Simulation summary

According to DD-RSH-CAM, bismuth replacing selenium in cubic Zn₄SeS₃ (P4̄3m, no. 215) (an ordered alloy) (remark: this charge state isn't settled) has a nearest-neighbor Bi-S distance (charge state +5) of 2.50 Å, an off-center distance of the Bi dopant, charge state +5 of 1.86 Å, a nearest-neighbor Bi-S distance (charge state +4) of 2.55 Å, an off-center distance of the Bi dopant, charge state +4 of 1.58 Å, a nearest-neighbor Bi-Zn distance (charge state +2) of 2.88 Å and an off-center distance of the Bi dopant, charge state +2 of 0.03 Å.